Q: What does DFT-r2SCAN give for tetragonal CrGeO4(110) in I41md (4.4 Å slab)?
A: The magnetic moment per atom is 0.33 μB/atom.

Q: What does HISS give for Ba4CaTe5 in R-3m?
A: The theoretical direct gap Eg,dir is 3.026 eV.